Relaxed structures from a DFT study of these cases:
- Cu on In's site with added H near the interface of amorphous HfO2 on amorphous In2O3
- Cu on In's site near the interface of amorphous HfO2 on amorphous In2O3

They can include metastable forms and reference structures, such as a clean host or a free molecule. Learned potentials proposed many of the starting structures, and made any amorphous part.

A periodic cell (Hf40In52O158), relaxed in r2SCAN:
250
Lattice="11 0 0 0 11 0 0 0 26.2338" pbc="T T T"
Hf 5.446 5.561 0.198
Hf 7.699 8.152 0.186
O 5.831 9.506 0.198
O 10.924 4.567 0.335
O 9.506 7.175 0.258
O 1.042 0.841 0.52
O 3.766 6.527 0.487
In 9.817 0.229 0.626
In 1.717 5.695 0.631
O 7.706 0.868 0.713
O 2.664 3.688 0.939
O 2.753 9.698 1.089
In 5.697 0.383 1.349
In 0.706 2.904 1.344
In 4.301 8.345 1.391
O 3.745 1.296 1.541
O 6.374 7.257 1.542
O 8.638 9.374 1.618
O 9.867 1.998 1.858
In 10.691 8.37 1.859
In 7.896 2.885 1.959
O 5.504 4.686 1.982
O 1.459 7.283 2.082
In 2.096 0.18 2.428
O 6.058 2.085 2.577
In 4.16 3.127 2.607
O 0.918 4.757 2.799
O 0.153 10.225 3.024
O 8.136 4.733 3.085
O 1.294 1.973 3.248
O 5.588 10.22 3.175
In 7.489 9.313 3.318
In 6.275 6.091 3.353
O 4.276 7.513 3.392
In 10.096 5.415 3.549
In 2.351 6.485 3.75
O 9.946 7.513 3.671
In 10.241 1.471 3.922
O 8.21 1.999 4
O 3.436 4.582 4.069
O 7.065 7.673 4.432
In 6.287 1.019 4.545
O 2.641 10.6 4.481
O 4.268 2.075 4.561
In 1.538 3.63 4.563
O 10.354 3.499 4.797
In 4.216 9.111 4.841
In 0.752 9.606 4.989
O 7.862 10.491 4.974
In 8.079 3.775 5.167
O 2.241 8.079 5.231
O 6.249 5.172 5.316
O 1.18 5.628 5.456
O 9.124 5.585 5.621
In 8.863 7.624 5.561
O 10.732 0.507 5.706
In 4.688 3.787 5.742
In 3.204 0.959 6.089
O 6.596 2.572 6.073
O 5.081 10.797 6.076
O 1.837 2.633 6.369
O 10.334 8.897 6.443
In 9.026 10.624 6.676
In 10.684 4.81 6.804
O 4.584 8.136 6.768
In 5.892 6.515 6.941
In 2.483 6.742 6.904
O 4.032 5.298 7.115
O 7.504 8.07 7.135
In 0.382 1.617 7.544
O 4.201 2.456 7.46
O 9.876 3.065 7.64
O 1.945 10.994 7.638
In 5.849 9.644 7.746
In 6.099 1.762 7.96
O 7.504 0.183 8.066
O 1.365 5.094 8.117
O 9.483 5.806 8.443
O 10.174 0.049 8.5
In 2.936 3.803 8.497
O 1.623 7.732 8.458
In 0.556 9.451 8.569
O 6.371 6.268 8.986
O 4.823 0.225 9.103
O 7.12 3.078 9.13
In 8.208 7.469 9.062
O 1.551 2.279 9.342
In 9.081 3.874 9.442
In 0.365 6.356 9.508
In 2.731 0.528 9.606
O 10.085 8.283 9.624
O 6.663 9.078 9.57
In 8.616 0.236 9.989
O 4.112 4.171 10.144
In 6.109 4.54 10.175
O 1.546 10.013 10.445
O 10.686 4.673 10.594
O 9.555 2.021 10.664
In 5.653 7.692 10.743
O 3.606 7.209 10.977
In 5.317 0.379 11.143
In 0.528 2.836 11.137
O 7.926 4.367 11.333
O 7.952 7.439 11.251
O 3.502 1.19 11.475
O 0.761 7.021 11.496
In 2.215 8.528 11.736
O 7.172 0.88 11.772
O 5.783 5.899 11.837
In 9.894 8.173 11.755
O 9.166 10.182 11.806
O 1.981 4.191 12.02
In 3.734 5.317 11.96
O 5.244 9.424 11.991
In 8.394 2.658 12.425
In 7.755 5.957 12.728
O 0.96 1.521 12.792
In 0.285 5.385 12.817
In 2.966 2.401 13.146
O 4.606 3.633 13.131
O 10.267 3.586 13.052
In 10.618 10.95 13.165
O 0.271 9.011 13.28
O 5.821 9.116 13.318
In 7.576 10.374 13.314
O 9.628 6.759 13.367
O 3.122 8.884 13.561
O 9.171 1.319 13.919
O 7.175 3.214 14.109
O 4.043 6.027 14.2
O 1.623 3.732 14.499
O 3.651 0.949 14.57
O 6.901 5.809 14.597
Hf 0.11 2.525 14.67
O 0.857 6.328 14.67
O 8.805 9.217 14.657
Hf 5.473 4.229 14.809
Hf 4.459 8.029 14.833
In 2.249 10.35 14.756
O 6.894 0.307 15.102
O 0.502 0.439 15.148
Hf 10.53 7.924 15.072
Hf 2.468 5.415 15.528
Hf 7.938 2.118 15.65
O 9.622 3.487 15.674
O 6.254 8.3 15.68
O 1.249 8.744 15.721
O 3.675 3.793 15.957
O 3.858 9.685 16.081
Hf 4.908 0.569 16.163
O 5.926 2.528 16.278
O 9.296 6.44 16.256
Hf 7.221 6.739 16.425
O 3.377 7.123 16.379
Hf 8.109 9.973 16.474
O 9.142 0.733 16.576
O 0.844 2.351 16.689
O 5.737 5.322 16.712
O 10.072 9.299 16.9
Hf 9.406 4.643 17.295
Hf 0.085 0.641 17.41
O 1.764 4.989 17.365
Hf 2.276 8.457 17.425
O 6.252 10.606 17.406
O 8.031 3.147 17.523
O 3.649 1.101 17.593
Hf 2.578 3.042 17.638
O 7.825 8.29 17.723
O 1.541 10.326 17.901
Hf 6.244 3.934 18.009
O 0.677 7.412 18.131
O 7.69 5.55 18.239
O 4.414 3.347 18.557
O 10.627 4.384 18.782
Hf 9.946 8.546 18.807
O 8.479 10.301 18.793
O 10.087 1.482 19.02
O 1.517 1.582 18.985
Hf 6.563 9.617 19.096
O 3.205 8.973 19.229
Hf 2.937 0.087 19.381
Hf 1.225 5.752 19.367
O 5.843 7.784 19.391
O 2.142 3.819 19.617
O 3.164 6.204 19.56
O 9.077 7.119 19.878
O 4.991 10.713 19.853
Hf 0.253 2.849 20.115
O 6.136 4.425 20.071
Hf 7.157 6.348 20.204
O 10.518 9.833 20.224
Hf 8.937 0.537 20.4
Hf 4.098 3.6 20.515
Hf 4.037 7.581 20.543
O 7.213 1.743 20.557
O 0.53 7.355 20.641
O 3.662 1.639 20.794
O 7.185 10.185 21.024
O 0.307 4.851 21.163
O 1.944 10.669 21.205
O 9.587 2.423 21.312
O 8.442 5.076 21.276
Hf 5.636 0.72 21.517
O 5.497 6.575 21.537
Hf 0.865 9.025 21.729
Hf 7.466 3.425 21.802
Hf 9.913 6.473 21.82
O 3.213 4.683 21.947
O 7.812 7.551 21.944
O 1.094 2.397 21.971
O 5.39 2.793 22.124
O 2.797 7.962 22.077
O 9.333 0.06 22.338
O 10.021 8.471 22.616
O 4.264 10.848 22.685
Hf 2.492 1.006 22.792
Hf 8.045 9.505 22.847
Hf 1.33 4.393 22.999
O 6.49 4.713 23.186
O 0.602 6.384 23.22
Hf 10.243 1.714 23.259
Hf 6.577 6.73 23.383
O 6.788 0.263 23.465
O 8.233 2.715 23.477
Hf 4.459 4.356 23.582
O 6.168 8.762 23.612
O 0.828 0.525 23.799
O 2.994 2.784 23.769
O 9.132 6.248 23.85
O 1.165 8.967 23.813
O 10.759 3.589 23.962
O 4.648 6.362 24.081
Hf 2.646 7.258 24.059
O 2.525 5.187 24.449
Hf 5.041 10.258 24.51
Hf 10.462 7.831 24.672
O 3.153 0.402 24.819
O 8.572 8.977 24.759
O 3.527 8.887 24.914
O 9.361 1.047 24.984
Hf 7.435 1.717 25.065
In 9.366 4.68 25.229
O 6.945 6.508 25.419
O 5.479 1.117 25.517
O 4.952 3.858 25.483
Hf 1.768 10.093 25.518
O 1.246 7.308 25.595
In 3.517 2.231 25.832
O 7.849 3.53 26.113
O 10.868 9.49 26.192

A periodic cell (CuHHf40In51O158, charge +3), relaxed in r2SCAN:
251
Lattice="11 0 0 0 11 0 0 0 26.2338" pbc="T T T"
O 10.912 9.526 0.032
Hf 5.369 5.509 0.151
O 9.529 7.243 0.326
Hf 7.747 8.244 0.252
O 5.847 9.52 0.271
O 10.95 4.588 0.378
In 9.824 0.257 0.607
O 1.107 0.868 0.56
O 3.781 6.556 0.641
O 7.727 0.92 0.728
In 1.696 5.757 0.733
O 2.718 3.731 0.986
O 2.794 9.693 1.162
In 5.75 0.401 1.39
In 0.76 2.925 1.359
In 4.382 8.382 1.47
O 3.799 1.318 1.589
O 8.684 9.486 1.706
O 9.927 2.005 1.862
O 6.622 7.542 1.922
In 7.958 2.865 1.959
O 5.571 4.747 1.979
In 10.646 8.45 1.954
O 1.356 7.312 2.228
In 2.153 0.2 2.46
O 6.113 2.121 2.63
In 4.215 3.155 2.63
O 0.953 4.785 2.853
O 8.252 4.669 3.125
O 0.214 10.26 3.151
O 1.358 1.994 3.286
O 5.662 10.226 3.252
In 6.519 5.983 3.374
In 7.458 9.057 3.367
O 4.238 7.583 3.46
In 10.148 5.459 3.621
O 9.728 7.546 3.722
In 2.389 6.518 3.821
In 10.325 1.421 3.883
O 8.289 1.887 4.031
O 3.465 4.575 4.116
In 6.363 0.943 4.518
O 2.706 10.595 4.52
O 4.322 2.039 4.593
In 1.559 3.647 4.608
O 10.401 3.491 4.818
O 6.969 7.537 4.773
In 4.258 9.107 4.913
O 7.882 10.281 5.028
In 0.842 9.661 5.1
In 8.233 3.643 5.256
O 6.365 4.958 5.261
O 2.281 8.098 5.39
O 1.212 5.65 5.505
O 10.754 0.532 5.722
In 4.736 3.752 5.737
O 9.127 5.575 5.707
In 8.895 7.628 5.734
In 3.221 0.946 6.108
O 6.725 2.426 6.116
O 5.129 10.776 6.142
O 1.846 2.626 6.43
O 10.387 8.917 6.522
In 9.049 10.656 6.656
In 6.067 6.426 6.777
In 10.715 4.886 6.908
O 4.667 8.054 6.852
In 2.572 6.712 7.001
O 4.197 5.318 7.117
O 4.25 2.45 7.413
O 7.453 7.999 7.434
In 0.36 1.621 7.547
O 9.69 3.086 7.528
O 1.94 10.928 7.597
In 6.071 1.525 7.821
In 5.827 9.539 7.798
O 1.522 5.012 8.082
O 7.495 10.93 8.094
O 10.161 6.463 8.239
O 10.223 0.062 8.429
In 2.929 3.613 8.485
O 7.152 5.376 8.526
In 0.448 9.239 8.584
O 1.827 7.661 8.708
O 4.758 0.202 8.977
In 8.398 7.09 9.076
O 1.493 2.196 9.368
In 8.711 3.479 9.371
In 2.686 0.392 9.597
O 6.667 2.528 9.556
In 0.693 6.001 9.714
O 9.606 8.799 9.737
H 3.368 7.596 9.973
O 5.942 9.106 9.991
In 8.772 10.851 9.986
O 4.012 4.27 10.11
O 10.348 4.435 10.147
In 6.002 4.556 10.068
O 1.422 9.964 10.4
O 9.337 1.83 10.655
O 6.677 10.121 10.667
In 5.537 1.03 10.838
O 3.704 7.55 10.896
Cu 5.714 7.644 11.042
In 0.34 2.842 11.123
O 7.61 7.331 11.055
O 3.572 1.237 11.335
O 7.702 4.308 11.336
O 0.499 7.154 11.445
O 1.623 4.731 11.468
O 5.584 5.963 11.686
In 9.653 8.254 11.812
In 1.953 8.644 11.897
In 3.575 5.28 11.983
O 8.943 10.235 12.041
O 6.812 1.113 12.392
In 8.28 2.628 12.468
O 0.946 1.561 12.764
In 7.494 5.892 12.778
O 10.21 3.655 12.892
In 0.16 5.489 12.912
O 5.825 8.63 13.017
In 2.999 2.235 13.113
O 4.497 3.679 13.118
O 9.36 6.747 13.246
O 0.188 8.986 13.281
In 7.118 10.195 13.285
O 3.162 9.101 13.459
In 10.289 10.837 13.554
O 3.588 6.258 13.87
O 9.261 1.562 14.032
O 7.26 3.48 14.226
O 1.626 3.897 14.15
O 6.32 6.059 14.494
Hf 4.604 8.026 14.545
O 3.684 0.978 14.603
Hf 0.145 2.611 14.589
O 8.857 9.374 14.63
O 0.616 6.314 14.788
In 2.265 10.397 14.804
Hf 5.426 4.155 14.886
O 6.92 0.31 15.135
O 0.517 0.498 15.162
Hf 10.446 7.987 15.189
Hf 2.396 5.508 15.468
O 6.304 8.46 15.637
Hf 7.991 2.133 15.674
O 9.71 3.564 15.686
O 1.232 8.769 15.698
O 3.595 3.868 15.873
O 3.892 9.686 16.037
O 9.066 6.454 16.142
Hf 4.943 0.553 16.214
O 5.931 2.532 16.267
O 3.449 7.109 16.259
Hf 7.079 6.82 16.466
Hf 8.068 9.967 16.515
O 9.185 0.718 16.598
O 0.967 2.439 16.559
O 5.766 5.236 16.719
O 9.956 9.06 16.924
Hf 9.376 4.721 17.285
Hf 2.403 8.489 17.339
Hf 0.158 0.794 17.418
O 1.792 5.049 17.354
O 8.081 3.169 17.516
O 6.296 10.714 17.495
O 3.658 1.116 17.606
Hf 2.603 3.119 17.64
O 7.59 8.311 17.746
O 1.478 10.336 17.89
Hf 6.307 3.933 18.084
O 0.785 7.449 18.105
O 7.667 5.585 18.29
O 4.436 3.399 18.537
O 10.634 4.462 18.752
O 8.554 10.249 18.819
O 1.515 1.654 18.93
Hf 10.13 8.589 18.947
O 10.092 1.552 19.017
Hf 6.593 9.629 19.145
O 3.215 8.992 19.189
Hf 1.26 5.811 19.346
Hf 2.942 0.109 19.381
O 5.819 7.822 19.493
O 2.149 3.868 19.608
O 3.199 6.223 19.617
O 9.06 7.233 19.897
O 4.977 10.707 19.895
Hf 0.244 2.928 20.117
O 6.131 4.474 20.117
Hf 7.146 6.405 20.266
O 10.572 9.958 20.325
Hf 8.957 0.568 20.404
Hf 4.096 3.645 20.507
O 7.215 1.788 20.554
O 0.486 7.486 20.601
Hf 4.038 7.629 20.592
O 3.676 1.678 20.775
O 7.206 10.227 21.051
O 0.321 4.937 21.153
O 1.995 10.697 21.215
O 9.592 2.477 21.314
O 8.456 5.13 21.304
Hf 5.639 0.759 21.517
O 5.489 6.626 21.642
Hf 7.477 3.467 21.816
Hf 0.887 9.098 21.806
Hf 9.903 6.545 21.852
O 1.105 2.457 21.961
O 3.214 4.705 21.956
O 7.823 7.581 22.003
O 5.391 2.841 22.134
O 2.774 7.993 22.123
O 9.308 0.125 22.359
O 10.025 8.529 22.673
O 4.283 10.899 22.719
Hf 2.5 1.052 22.801
Hf 8.055 9.556 22.892
Hf 1.327 4.445 22.998
O 6.517 4.744 23.245
O 0.565 6.431 23.248
Hf 10.252 1.756 23.255
O 6.796 0.296 23.498
O 8.239 2.75 23.487
Hf 6.618 6.752 23.477
Hf 4.463 4.37 23.562
O 6.204 8.786 23.689
O 0.827 0.542 23.757
O 3 2.808 23.794
O 9.077 6.308 23.927
O 1.181 8.988 23.888
O 10.767 3.633 23.971
Hf 2.658 7.285 24.104
O 4.683 6.348 24.21
O 2.533 5.223 24.441
Hf 5.054 10.292 24.53
Hf 10.472 7.875 24.731
O 3.149 0.414 24.846
O 8.615 9.064 24.828
O 9.376 1.106 24.996
O 3.56 8.897 24.966
Hf 7.438 1.753 25.066
In 9.396 4.691 25.252
O 4.953 3.816 25.467
O 5.492 1.117 25.561
O 6.874 6.607 25.609
Hf 1.817 10.089 25.588
O 1.272 7.327 25.652
In 3.513 2.228 25.858
O 7.865 3.564 26.136

A periodic cell (CuHHf40In51O158, charge +3), relaxed in r2SCAN:
251
Lattice="11 0 0 0 11 0 0 0 26.2338" pbc="T T T"
O 10.884 9.492 0.019
Hf 7.726 8.167 0.211
Hf 5.549 5.471 0.3
O 9.525 7.167 0.278
O 5.844 9.48 0.258
O 10.992 4.578 0.421
In 1.82 5.685 0.539
In 9.834 0.235 0.61
O 1.088 0.818 0.573
O 3.885 6.463 0.581
O 7.738 0.886 0.739
O 2.731 3.673 0.994
O 2.772 9.621 1.154
In 5.754 0.344 1.393
In 0.777 2.888 1.37
In 4.372 8.306 1.442
O 3.8 1.257 1.595
O 6.527 7.268 1.718
O 8.659 9.363 1.687
O 9.926 1.984 1.871
In 10.687 8.352 1.902
In 7.946 2.839 2.018
O 5.598 4.609 2.081
O 1.444 7.202 2.109
In 2.148 0.145 2.458
O 6.118 2.019 2.655
In 4.209 3.058 2.688
O 1.018 4.801 2.908
O 8.26 4.66 3.105
O 0.215 10.196 3.091
O 5.642 10.153 3.245
O 1.392 1.973 3.273
In 7.47 9.092 3.342
In 6.517 5.919 3.428
O 4.254 7.509 3.434
In 10.15 5.377 3.616
O 9.945 7.487 3.741
In 2.399 6.443 3.806
In 10.329 1.405 3.884
O 8.288 1.913 4.076
O 3.513 4.487 4.167
O 2.697 10.551 4.52
In 6.37 0.906 4.56
O 7.097 7.53 4.598
O 4.373 1.953 4.652
In 1.582 3.61 4.65
O 10.439 3.431 4.752
In 4.259 9.041 4.899
In 0.809 9.588 5.047
O 7.874 10.332 4.995
O 2.266 8.048 5.327
In 8.304 3.575 5.411
O 6.415 4.933 5.363
O 1.289 5.597 5.56
O 10.742 0.487 5.698
O 9.206 5.516 5.68
In 8.932 7.556 5.692
In 4.794 3.663 5.802
In 3.231 0.858 6.143
O 6.744 2.344 6.209
O 5.118 10.651 6.225
O 1.888 2.577 6.43
O 10.361 8.907 6.49
O 4.64 7.891 6.75
In 9.011 10.603 6.661
In 10.759 4.974 6.982
In 6.068 6.29 6.984
In 2.646 6.719 7.013
O 4.209 5.18 7.207
O 7.496 7.891 7.264
O 9.684 3.137 7.447
In 0.359 1.64 7.502
O 4.242 2.325 7.492
O 1.914 10.912 7.628
In 6.052 1.377 7.887
In 5.73 9.327 7.948
O 1.56 5.033 8.133
O 7.459 10.768 8.201
O 10.074 6.492 8.296
O 10.191 0.13 8.372
In 2.99 3.638 8.518
In 0.432 9.3 8.548
O 7.285 5.222 8.574
O 1.729 7.706 8.601
O 4.743 10.976 9.048
In 8.28 7.197 9.124
O 1.508 2.221 9.35
In 8.708 3.555 9.314
O 6.068 7.776 9.378
In 2.664 0.406 9.606
O 6.65 2.434 9.598
In 0.705 6.097 9.699
O 9.606 8.875 9.689
In 8.788 10.901 9.957
In 6.018 4.528 10.109
O 10.398 4.472 10.084
O 4.034 4.317 10.156
O 1.35 10.033 10.441
O 9.377 1.883 10.609
In 5.545 0.796 10.859
In 0.374 2.936 11.071
O 6.407 9.805 11.102
O 3.735 7.569 11.179
Cu 5.871 7.973 11.195
O 3.594 1.207 11.341
O 7.763 4.324 11.305
O 7.887 7.454 11.266
O 0.571 7.207 11.445
O 1.711 4.782 11.521
O 5.761 6.109 11.612
In 9.785 8.32 11.789
In 2.078 8.672 11.825
In 3.683 5.524 11.945
O 9.047 10.316 11.984
O 6.855 1.112 12.347
In 8.302 2.635 12.408
O 0.966 1.633 12.707
In 7.693 5.899 12.73
H 4.871 9.084 12.842
O 10.227 3.713 12.871
In 0.261 5.524 12.919
O 4.492 3.786 13.049
In 3.038 2.322 13.055
O 5.671 8.559 13.091
In 10.531 0.049 13.25
In 7.247 10.219 13.208
O 9.54 6.808 13.321
O 0.241 9.103 13.272
O 3.216 9.145 13.525
O 9.274 1.569 13.979
O 7.168 3.403 14.132
O 1.616 3.921 14.192
O 3.901 6.12 14.16
O 6.723 5.957 14.529
O 3.673 1.021 14.566
Hf 0.111 2.666 14.597
O 8.69 9.257 14.6
O 0.757 6.426 14.746
Hf 5.406 4.287 14.804
In 2.239 10.466 14.827
Hf 4.369 8.051 14.921
O 6.886 0.329 15.077
O 0.498 0.568 15.107
Hf 10.448 8.04 15.113
Hf 2.397 5.463 15.528
Hf 7.944 2.195 15.605
O 9.656 3.625 15.635
O 6.141 8.375 15.717
O 1.231 8.824 15.688
O 3.592 3.841 15.902
O 3.811 9.75 16.122
Hf 4.916 0.654 16.195
O 5.899 2.588 16.245
O 9.215 6.51 16.206
Hf 7.167 6.815 16.416
O 3.302 7.15 16.415
Hf 8.07 10.062 16.442
O 9.139 0.805 16.56
O 0.886 2.478 16.585
O 5.707 5.352 16.674
O 10.005 9.278 16.825
Hf 9.391 4.735 17.287
Hf 0.084 0.815 17.403
O 1.724 5.048 17.37
Hf 2.21 8.542 17.441
O 6.249 10.709 17.423
O 8.031 3.227 17.462
O 3.633 1.174 17.607
Hf 2.564 3.126 17.671
O 7.761 8.368 17.689
O 1.457 10.417 17.886
Hf 6.245 3.999 18.008
O 0.628 7.481 18.134
O 7.652 5.627 18.219
O 4.4 3.451 18.544
O 10.598 4.458 18.792
Hf 9.901 8.627 18.806
O 8.489 10.354 18.779
O 1.488 1.691 18.938
O 10.067 1.568 19.025
Hf 6.559 9.678 19.1
O 3.15 9.06 19.214
Hf 2.914 0.164 19.391
Hf 1.198 5.826 19.391
O 5.827 7.849 19.379
O 2.129 3.899 19.644
O 3.133 6.29 19.565
O 9.036 7.216 19.882
O 4.966 10.739 19.875
Hf 0.227 2.934 20.144
O 6.132 4.48 20.07
Hf 7.133 6.409 20.226
O 10.496 9.892 20.238
Hf 8.935 0.586 20.415
Hf 4.092 3.671 20.525
Hf 4.025 7.672 20.523
O 7.205 1.793 20.576
O 0.5 7.408 20.662
O 3.664 1.703 20.771
O 7.192 10.229 21.03
O 0.285 4.904 21.192
O 1.921 10.752 21.206
O 9.578 2.475 21.334
O 8.433 5.13 21.273
Hf 5.625 0.773 21.523
O 5.478 6.655 21.527
Hf 0.844 9.095 21.734
Hf 7.46 3.48 21.822
Hf 9.893 6.528 21.847
O 1.089 2.462 21.994
O 3.2 4.723 21.985
O 7.805 7.578 21.992
O 5.376 2.851 22.132
O 2.781 8.055 22.053
O 9.328 0.111 22.357
O 10.013 8.518 22.642
O 4.258 10.917 22.717
Hf 2.471 1.055 22.827
Hf 8.047 9.552 22.874
Hf 1.32 4.435 23.03
O 6.474 4.771 23.201
O 0.631 6.442 23.235
Hf 10.236 1.769 23.277
Hf 6.514 6.787 23.401
O 6.786 0.314 23.493
O 8.219 2.768 23.503
Hf 4.451 4.386 23.607
O 6.174 8.819 23.642
O 0.816 0.581 23.822
O 3.001 2.812 23.816
O 1.162 9.024 23.825
O 9.182 6.278 23.902
O 10.762 3.637 24.015
O 4.587 6.414 24.012
Hf 2.641 7.306 24.012
O 2.502 5.224 24.52
Hf 5.039 10.299 24.523
Hf 10.477 7.865 24.688
O 8.595 9.02 24.798
O 3.147 0.409 24.871
O 3.54 8.9 24.922
O 9.36 1.103 25.006
Hf 7.439 1.765 25.087
In 9.409 4.732 25.319
O 4.982 3.867 25.506
O 6.888 6.568 25.462
O 5.497 1.119 25.576
O 1.295 7.38 25.621
Hf 1.8 10.06 25.567
In 3.555 2.222 25.872
O 7.851 3.589 26.18

A periodic cell (CuHHf40In51O158, charge +4, net moment 1 μB), relaxed in r2SCAN:
251
Lattice="11 0 0 0 11 0 0 0 26.2338" pbc="T T T"
O 10.898 9.491 0.036
Hf 5.461 5.463 0.23
Hf 7.737 8.21 0.234
O 9.527 7.209 0.333
O 5.849 9.496 0.255
O 10.959 4.557 0.449
O 1.116 0.788 0.547
In 9.776 0.202 0.581
In 1.8 5.657 0.578
O 7.716 0.904 0.707
O 3.848 6.495 0.655
O 2.712 3.667 0.979
In 0.761 2.802 1.221
O 2.742 9.567 1.218
In 5.767 0.362 1.385
In 4.426 8.343 1.481
O 3.807 1.256 1.577
O 8.656 9.458 1.692
O 9.923 1.953 1.812
O 6.597 7.457 1.871
In 7.963 2.858 1.988
O 5.591 4.675 2.035
In 10.619 8.447 1.951
O 1.44 7.319 2.173
In 2.164 0.173 2.464
O 6.126 2.063 2.625
In 4.213 3.086 2.65
O 1.07 5.153 2.841
O 8.262 4.687 3.078
O 0.234 10.243 3.135
O 1.392 2.066 3.194
O 5.648 10.171 3.222
In 6.542 5.949 3.408
In 7.454 9.04 3.36
O 4.275 7.557 3.478
In 10.128 5.454 3.593
O 9.797 7.546 3.714
In 10.352 1.427 3.831
In 2.468 6.512 3.886
O 8.32 1.927 4.039
O 3.494 4.536 4.121
In 6.387 0.928 4.512
O 2.711 10.599 4.499
O 4.347 2.014 4.588
O 10.463 3.518 4.605
In 1.583 3.67 4.606
O 7.037 7.525 4.737
In 4.275 9.105 4.917
O 7.893 10.319 4.967
In 0.859 9.679 5.119
O 6.428 4.946 5.3
In 8.327 3.604 5.36
O 2.298 8.102 5.389
O 1.288 5.628 5.562
O 10.752 0.552 5.674
In 4.785 3.73 5.74
O 9.218 5.554 5.691
In 8.926 7.6 5.748
In 3.234 0.934 6.103
O 6.734 2.409 6.105
O 5.138 10.74 6.118
O 1.841 2.618 6.401
O 10.383 8.933 6.496
In 9.044 10.669 6.62
In 6.096 6.378 6.837
O 4.684 8.008 6.837
In 10.775 4.959 6.988
In 2.645 6.734 7.043
O 4.236 5.281 7.138
O 4.25 2.425 7.391
O 9.648 3.132 7.375
O 7.48 7.954 7.408
In 0.367 1.621 7.516
O 1.927 10.898 7.531
In 6.07 1.49 7.795
In 5.828 9.501 7.82
O 7.496 10.916 8.045
O 1.588 5.039 8.122
O 10.183 6.542 8.262
O 10.218 0.09 8.382
In 2.962 3.6 8.496
O 7.192 5.353 8.554
In 0.401 9.212 8.575
O 1.835 7.682 8.714
O 4.741 0.153 8.913
In 8.39 7.123 9.121
O 1.521 2.166 9.335
In 8.698 3.475 9.306
In 2.675 0.333 9.538
O 6.666 2.509 9.521
In 0.721 6.017 9.744
O 9.592 8.855 9.725
O 10.432 4.352 9.948
O 6.124 8.994 9.906
In 8.774 10.854 9.969
O 4.034 4.197 10.143
In 6.019 4.551 10.108
H 3.214 7.463 10.118
O 1.375 9.968 10.383
O 9.344 1.826 10.608
O 6.728 10.114 10.634
In 5.557 0.966 10.75
In 0.351 2.853 11.083
O 7.816 7.247 11.147
O 3.508 7.442 11.055
Cu 5.742 7.667 11.187
O 3.598 1.072 11.293
O 7.782 4.273 11.27
O 1.637 4.763 11.478
O 0.409 7.152 11.453
O 5.63 5.885 11.749
In 9.602 8.257 11.824
In 1.868 8.656 11.897
In 3.607 5.294 11.99
O 8.915 10.259 12.072
O 6.75 1.133 12.369
In 8.27 2.592 12.406
O 1.019 1.674 12.758
O 10.189 3.68 12.835
In 7.597 5.813 12.761
In 0.199 5.496 12.944
In 3.067 2.13 13
O 4.441 3.627 13.11
O 5.732 8.676 13.095
In 7.051 10.227 13.227
O 0.133 9.007 13.296
O 9.419 6.76 13.384
O 3.009 8.984 13.565
In 10.17 10.796 13.667
O 9.239 1.597 14.008
O 3.88 6.072 14.076
O 7.194 3.48 14.159
O 1.505 4.057 14.218
Hf 0.134 2.655 14.548
O 3.677 0.947 14.576
O 6.573 6.035 14.553
Hf 4.53 8.04 14.625
O 0.748 6.484 14.735
O 8.739 9.345 14.65
Hf 5.364 4.265 14.822
In 2.208 10.429 14.803
O 6.885 0.34 15.127
O 0.493 0.552 15.142
Hf 10.326 7.881 15.114
Hf 2.39 5.509 15.519
Hf 7.94 2.207 15.62
O 9.674 3.592 15.665
O 6.142 8.423 15.794
O 1.008 8.889 15.796
O 3.562 3.854 15.899
O 3.782 9.746 16.09
Hf 4.908 0.607 16.205
O 5.886 2.589 16.239
O 9.127 6.444 16.187
O 3.283 7.215 16.265
Hf 7.08 6.811 16.451
Hf 8.04 10.068 16.5
O 9.174 0.763 16.561
O 0.943 2.486 16.555
O 5.67 5.319 16.716
O 9.978 9.072 16.885
Hf 9.368 4.709 17.301
Hf 0.128 0.87 17.422
O 1.769 5.077 17.391
Hf 2.332 8.567 17.401
O 8.028 3.193 17.491
O 6.261 10.718 17.481
O 3.638 1.153 17.619
Hf 2.584 3.148 17.654
O 7.779 8.359 17.695
O 1.424 10.401 17.925
Hf 6.248 3.977 18.035
O 0.746 7.489 18.155
O 7.638 5.608 18.259
O 4.412 3.417 18.56
O 10.621 4.48 18.782
O 8.547 10.32 18.799
O 1.5 1.704 18.943
O 10.072 1.598 19.025
Hf 10.078 8.597 18.951
Hf 6.6 9.659 19.137
O 3.195 9.047 19.192
Hf 2.933 0.163 19.393
Hf 1.246 5.837 19.377
O 5.853 7.832 19.395
O 2.146 3.906 19.647
O 3.183 6.278 19.623
O 9.039 7.237 19.907
O 4.982 10.707 19.906
Hf 0.238 2.958 20.141
O 6.123 4.48 20.106
Hf 7.139 6.401 20.256
O 10.53 9.953 20.336
Hf 8.955 0.589 20.417
Hf 4.09 3.667 20.528
O 7.213 1.789 20.579
O 0.462 7.488 20.631
Hf 4.049 7.687 20.559
O 3.676 1.694 20.781
O 7.215 10.223 21.047
O 0.307 4.942 21.189
O 1.966 10.727 21.212
O 9.591 2.487 21.335
O 8.453 5.132 21.291
Hf 5.64 0.765 21.534
O 5.494 6.681 21.585
Hf 7.473 3.476 21.819
Hf 0.872 9.115 21.806
Hf 9.898 6.544 21.868
O 1.105 2.478 21.987
O 3.214 4.726 22.001
O 7.83 7.572 22.023
O 2.781 8.03 22.09
O 5.385 2.846 22.151
O 9.303 0.134 22.375
O 10.025 8.53 22.69
O 4.269 10.903 22.722
Hf 2.484 1.049 22.815
Hf 8.062 9.556 22.893
Hf 1.327 4.442 23.024
O 6.495 4.766 23.22
Hf 10.248 1.768 23.265
O 0.612 6.443 23.252
O 6.789 0.308 23.493
O 8.235 2.783 23.503
Hf 6.563 6.773 23.452
Hf 4.468 4.362 23.592
O 6.197 8.804 23.672
O 0.811 0.544 23.754
O 3.009 2.797 23.818
O 9.145 6.289 23.943
O 1.185 8.989 23.885
O 10.786 3.63 24.027
O 4.633 6.367 24.124
Hf 2.656 7.283 24.059
O 2.505 5.212 24.526
Hf 5.045 10.286 24.524
Hf 10.481 7.858 24.733
O 8.613 9.052 24.832
O 3.134 0.377 24.864
O 9.367 1.121 25
O 3.562 8.873 24.965
Hf 7.429 1.766 25.064
In 9.401 4.692 25.297
O 4.972 3.823 25.496
O 5.486 1.111 25.555
O 6.873 6.592 25.557
Hf 1.825 10.027 25.609
O 1.298 7.34 25.665
In 3.555 2.192 25.855
O 7.842 3.583 26.162
